First-principles data

1. InCu3O2 in R-3m: PBEsol formation energy -0.43 eV per atom
2. ordered Na0.5Li0.5Ta0.5Nb0.5S3 in R3: PET-OMat-S (machine-learned potential) bulk modulus 36 GPa
3. ZrVP(001) in Pnma, 3.9 Å thin film: PBEsol work function 3.92 eV
4. HfTiV2O8, sheet: PBEsol (remark: doubtful: the cell and its end members may not have kept one structure) energy of mixing from TiVO4 and HfVO4 as such sheets 10.78 meV/atom
5. Sc3TiN4 in Pm-3m: vdW-DF-cx (remark: doubtful) density of states within about 0.4 eV of the Fermi level 0.170 states/eV per atom
6. ordered Mg0.5Zn0.5O(11-20) in R3m, 8.1 Å thin film: BLYP electron affinity 3.32 eV
7. HfWO4(010) in Cmmm, 7.0 Å thin film: r2SCAN (remark: doubtful: it includes the strain energy of another functional's geometry) surface energy 0.92 J/m²
8. ordered Cd0.5Zn0.5PS3 in C2: PET-OMat-S+D3(BJ) (machine-learned potential) formation energy -0.52 eV per atom
9. MnPtSb(110) in F-43m, 8.8 Å thin film: PBE surface energy 0.99 J/m²
10. β-silicon nitride(0001), 5.8 Å thin film: AM05 (remark: doubtful: it includes the strain energy of another functional's geometry) surface energy 2.82 J/m² [measured: Si3N4 (phase not stated): mean surface energy 1.8 J/m² (clean powder surface)]
11. Ga2AlInAs2BiSb in Pm: PBE+D3 formation energy -0.19 eV per atom
12. Rh2SbSe8 in P-1: PBE volume 22.8 Å³ per atom